DFT results

[GGA-PBEsol] wurtzite AlN with Y on 33.3% of the cation sites, (0001) film at 0% biaxial strain, one quasi-random Al32Y16N48 cell (remark: not checked against measurements): longitudinal acoustic velocity along c (open circuit) = 7.77 km/s
[GGA-PBEsol] wurtzite GaN co-doped with Ca (8.33% of cation sites) and Si (8.33% of cation sites), (0001) film, -2% epitaxial strain, one Ga40Ca4Si4N48 SQS supercell (remark: not checked against measurements): longitudinal acoustic velocity along c (open circuit) = 7.98 km/s
[GGA-PBEsol] wurtzite GaN co-doped with Sr (8.33% of cation sites) and Si (8.33% of cation sites), no applied stress, one SQS realization with cell contents Ga40Sr4Si4N48 (remark: not checked against measurements): longitudinal acoustic velocity along c (open circuit) = 7.36 km/s
[DFT-LDA] wurtzite-structure Al0.75Sc0.25N with 8.33% of its cation sites occupied by Ga, (0001) film, 0% epitaxial strain, one Al32Sc12Ga4N48 SQS supercell (remark: not checked against measurements): longitudinal acoustic velocity along c (open circuit) = 8.85 km/s
[r2SCAN+rVV10] wurtzite-structure GaN with 33.3% of its cation sites occupied by Sc, (0001) film, +1% epitaxial strain, one Ga32Sc16N48 SQS supercell (remark: not checked against measurements): longitudinal acoustic velocity along c (open circuit) = 6.96 km/s
[HSE] wurtzite GaN co-doped with Zn (4.17% of cation sites) and Si (4.17% of cation sites), no applied stress, one SQS realization with cell contents Ga44Zn2Si2N48 (remark: not checked against measurements): longitudinal acoustic velocity along c (open circuit) = 8.23 km/s
[GGA-PBEsol] wurtzite AlN co-doped with In (12.5% of cation sites) and Y (12.5% of cation sites), no applied stress, one SQS realization with cell contents Al36In6Y6N48: longitudinal acoustic velocity along c (open circuit) = 8.43 km/s
[r2SCAN+rVV10] wurtzite AlN with B on 8.33% of the cation sites and Gd on 8.33% of the cation sites, stress-free, one quasi-random Al40B4Gd4N48 cell: longitudinal acoustic velocity along c (open circuit) = 9.50 km/s
[HSE] wurtzite GaN co-doped with Li (12.5% of cation sites) and Ta (12.5% of cation sites), no applied stress, one SQS realization with cell contents Ga36Li6Ta6N48 (remark: not checked against measurements): longitudinal acoustic velocity along c (open circuit) = 5.80 km/s
[r2SCAN+rVV10] wurtzite-structure GaN with 16.7% of its cation sites occupied by Lu, (0001) film, -3% epitaxial strain, one Ga40Lu8N48 SQS supercell (remark: not checked against measurements): longitudinal acoustic velocity along c (open circuit) = 7.09 km/s
[GGA-PBEsol] wurtzite AlN co-doped with Zn (16.7% of cation sites) and Zr (16.7% of cation sites), (0001) film, +1% epitaxial strain, one Al32Zn8Zr8N48 SQS supercell (remark: not checked against measurements): longitudinal acoustic velocity along c (open circuit) = 7.97 km/s
[r²SCAN] wurtzite GaN with Be on 2.08% of the cation sites and O on 2.08% of the anion sites, no applied stress, one SQS realization with cell contents Ga47BeN47O (remark: not checked against measurements): longitudinal acoustic velocity along c (open circuit) = 8.16 km/s
[HSE] wurtzite-structure Ga0.75Sc0.25N with 16.7% of its cation sites occupied by B, no applied stress, one SQS realization with cell contents Ga28Sc12B8N48 (remark: not checked against measurements): longitudinal acoustic velocity along c (open circuit) = 7.59 km/s
[DFT-LDA] wurtzite-structure ZnO with an overall cation-site Mg fraction of 50% and the dopants filling adjacent cation layers along c in turn, unstrained Zn24Mg24O48 supercell (remark: not checked against measurements): longitudinal acoustic velocity along c (open circuit) = 7.08 km/s
[r²SCAN] wurtzite AlN with Mg on 4.17% of the cation sites and Ti on 4.17% of the cation sites, stress-free, one quasi-random Al44Mg2Ti2N48 cell: longitudinal acoustic velocity along c (open circuit) = 10.73 km/s
[r²SCAN] wurtzite-structure GaN with 16.7% of its cation sites occupied by Y, (0001) film, 0% epitaxial strain, one Ga40Y8N48 SQS supercell (remark: not checked against measurements): longitudinal acoustic velocity along c (open circuit) = 7.12 km/s
[DFT-LDA] wurtzite AlN with Ca on 12.5% of the cation sites and Hf on 12.5% of the cation sites, stress-free, one quasi-random Al36Ca6Hf6N48 cell: longitudinal acoustic velocity along c (open circuit) = 7.79 km/s
[r²SCAN] wurtzite AlN with Sc on 16.7% of the cation sites, with the dopants filling whole columns along c, stress-free, Al40Sc8N48 cell: longitudinal acoustic velocity along c (open circuit) = 10.09 km/s
[r²SCAN] wurtzite-structure ZnO with 41.7% of its cation sites occupied by Ca, no applied stress, one SQS realization with cell contents Zn28Ca20O48 (remark: not checked against measurements): longitudinal acoustic velocity along c (open circuit) = 5.71 km/s
[r2SCAN+rVV10] wurtzite Al0.75Sc0.25N:Zr with 6.25% cation-site substitution and 2.08% of cation sites vacant for charge compensation, (0001) film, +2% epitaxial strain, one Al32Sc12Zr3N48 SQS supercell (remark: not checked against measurements): longitudinal acoustic velocity along c (open circuit) = 8.43 km/s
[GGA-PBEsol] wurtzite-structure AlN with 16.7% of its cation sites occupied by B, (0001) film, -2% epitaxial strain, one Al40B8N48 SQS supercell (remark: not checked against measurements; linear only in small strains): longitudinal acoustic velocity along c (open circuit) = 11.03 km/s
[r2SCAN+rVV10] wurtzite-structure AlN with 8.33% of its cation sites occupied by Y, (0001) film, 0% epitaxial strain, one Al44Y4N48 SQS supercell (remark: not checked against measurements): longitudinal acoustic velocity along c (open circuit) = 10.13 km/s
[r²SCAN] wurtzite Al0.83Sc0.17N with In on 2.08% of the cation sites, stress-free, one quasi-random Al39Sc8InN48 cell: longitudinal acoustic velocity along c (open circuit) = 9.73 km/s
[HSE] wurtzite-structure Al0.83Sc0.17N with 4.17% of its cation sites occupied by Lu, no applied stress, one SQS realization with cell contents Al38Sc8Lu2N48: longitudinal acoustic velocity along c (open circuit) = 9.14 km/s
[GGA-PBEsol] wurtzite-structure AlN with 8.33% of its cation sites occupied by In, (0001) film, 0% epitaxial strain, one Al44In4N48 SQS supercell (remark: not checked against measurements): longitudinal acoustic velocity along c (open circuit) = 9.99 km/s
[DFT-LDA] wurtzite AlN co-doped with In (4.17% of cation sites) and La (4.17% of cation sites), no applied stress, one SQS realization with cell contents Al44In2La2N48: longitudinal acoustic velocity along c (open circuit) = 9.87 km/s
[GGA-PBEsol] Sc-doped wurtzite AlN with Sc on 50% of cation sites, confined to alternate (0001) planes, unstrained Al24Sc24N48 supercell: longitudinal acoustic velocity along c (open circuit) = 7.89 km/s
[r2SCAN+rVV10] wurtzite AlN, (0001) film at -2% biaxial strain (remark: not checked against measurements): longitudinal acoustic velocity along c (open circuit) = 11.69 km/s
[GGA-PBEsol] wurtzite AlN with Mg on 8.33% of the cation sites and Hf on 8.33% of the cation sites, (0001) film at -2% biaxial strain, one quasi-random Al40Mg4Hf4N48 cell (remark: not checked against measurements): longitudinal acoustic velocity along c (open circuit) = 9.27 km/s
[r2SCAN+rVV10] wurtzite AlN with B on 4.17% of the cation sites, (0001) film at +2% biaxial strain, one quasi-random Al46B2N48 cell (remark: not checked against measurements): longitudinal acoustic velocity along c (open circuit) = 10.81 km/s
[r²SCAN] wurtzite-structure GaN with 16.7% of its cation sites occupied by Sc, no applied stress, one SQS realization with cell contents Ga40Sc8N48 (remark: not checked against measurements): longitudinal acoustic velocity along c (open circuit) = 7.59 km/s
[r²SCAN] wurtzite GaN with In on 8.33% of the cation sites, (0001) film at +2% biaxial strain, one quasi-random Ga44In4N48 cell (remark: not checked against measurements): longitudinal acoustic velocity along c (open circuit) = 7.60 km/s